formula  case  functional  remark  result
reaction Rh(EtCp)(CO)2* → Rh(CO)2* + (EtCp)* on Rh(111) precovered with 7.6 CO per nm²  slab area 1.57 × 10⁻¹⁴ cm² per cell  harmonic transition-state theory on r²SCAN+rVV10//rev-vdW-DF2  the same calculation in rev-vdW-DF2 missed its lab check on clean surfaces' barriers; the energy of spin polarization is rev-vdW-DF2's; only an estimate, as no saddle converged; the slab's lower magnetic state isn't used; may be too fast, as any rise to the separated fragments isn't counted  log10 of the forward rate constant in s⁻¹ (200 °C) -18.8; log10 of the forward rate constant in s⁻¹ (300 °C) -12.9; log10 of the forward rate constant in s⁻¹ (400 °C) -8.7
reaction Ru(CH3)(Cp)* → Ru(CH3)* + (Cp)* on Ru(0001)  -  harmonic transition-state theory on rev-vdW-DF2  this method missed its lab check on barriers; an adsorbate's ring lies on the surface, and has nearly left its metal; DFT didn't follow the whole path  log10 of the forward rate constant in s⁻¹ (200 °C) 8.1; log10 of the forward rate constant in s⁻¹ (300 °C) 9.0; log10 of the forward rate constant in s⁻¹ (400 °C) 9.7
decomposition of adsorbed Mo(acac)3 to adsorbed Mo(acac)2 and adsorbed acetylacetonate on the molybdenum (110) surface precovered with 11.4 silicon atoms per square nanometer  1.75 nm² cell, acac: acetylacetonate  harmonic transition-state theory on RPBE//rev-vdW-DF2  the barrier may be far too high, as the path may not begin at the reactant's lowest pose; the path may rise further; only an estimate, as no saddle converged; may be too fast, as any rise to the separated fragments isn't counted; the reactant is unbound in this method, so this means little  log10 of the forward rate constant in s⁻¹ (200 °C) 3.8; log10 of the forward rate constant in s⁻¹ (300 °C) 5.6; log10 of the forward rate constant in s⁻¹ (400 °C) 6.8
Ir(acac)3* ⟶ Ir(acac)2* + acac* over Ir(111) at a precoverage of 3.1 C2H5 nm⁻²  1.61 nm² cell, acac: acetylacetonate  harmonic transition-state theory on rev-vdW-DF2  this method missed its lab check on clean surfaces' barriers; DFT didn't follow the whole path; may be too fast, as any rise to the separated fragments isn't counted  log10 of the forward rate constant in s⁻¹ (200 °C) -3.9; log10 of the forward rate constant in s⁻¹ (300 °C) -1.0; log10 of the forward rate constant in s⁻¹ (400 °C) 1.0
the reaction Al(CH3)3I* + Cu* → Al(CH3)2I* + Cu(CH3)* on Al/Cu-terminated θ-CuAl2(101)  -  harmonic transition-state theory on rev-vdW-DF2  this method missed its lab check on barriers; the saddle is only one stage's, and another may be higher; DFT didn't follow the whole path  log10 of the forward rate constant in s⁻¹ (200 °C, per site at unit coverages) 6.4; log10 of the forward rate constant in s⁻¹ (300 °C, per site at unit coverages) 7.4; log10 of the forward rate constant in s⁻¹ (400 °C, per site at unit coverages) 8.1
the reaction CoCl2* → CoCl* + Cl* on Si-terminated CoSi2(111) precovered with 6.3 I per nm²  1.12 nm² cell  harmonic transition-state theory on rev-vdW-DF2  this method missed its lab check on clean surfaces' barriers; the layer rearranges into a lower form than its reference; the layer has a lower arrangement that the search missed; the saddle has no imaginary mode on a rigid slab; counts from the reactant's rearranged layer; the top may be too high, as its layer is in a higher form than the reactant's  log10 of the forward rate constant in s⁻¹ (200 °C) 3.5; log10 of the forward rate constant in s⁻¹ (300 °C) 5.2; log10 of the forward rate constant in s⁻¹ (400 °C) 6.4